compound  case  method  remark  reaction energy of the ligand's uptake [eV]
SnF4 (001)  reaction Sn(C2H5)* + F* + C2H6(g) → Sn(C2H5)2* + HF(g) at a top Sn atom (originally bonded to 6 F), 1.65 nm² slab cell  HSE06-D3(BJ)//r²SCAN+rVV10  not checked against measurements; a state may be metastable  1.78